F-doped 2H-MoS2 (P63/mmc) with 1% of S sites substituted (3.7×10²⁰ cm⁻³), bulk layered crystal, periodic array of neutral dopants, at the undoped r2SCAN+rVV10 lattice, site symmetry m / r²SCAN+rVV10 (remark: not checked against measurements; another form is close in energy, and other methods may prefer it) / mean bond distance between the fluorine atom and its first neighbours 2.311 Å / minimum nearest-neighbour distance of F 2.155 Å / maximum nearest-neighbour distance of F 2.624 Å / F off-center displacement 0.35 Å / mag. moment/dopant 1 Bohr magnetons / average bond length of the replaced host atom before doping 2.405 Å